formula  space group  case  method  result
monoclinic C1 Ge4 Si11  #6  point defect Ga_Si (site 9 of 11), 1 out of 22  optB88-vdW  density of states within about 0.4 eV of the Fermi energy 0.138 states/eV per atom
Fe2CoPd3Ni2  R3m  Li substituting for Ni (next to 3 Fe, 6 Ni and 3 Pd), 25% Li  PBEsol  density of states within about 0.4 eV of the Fermi energy 1.005 states/eV per atom; electron spin polarization in an energy window around EF -52.08 %; total magnetization of the cell 18.04 μB; maximum spin magnetic moment on a single atom 2.819 μB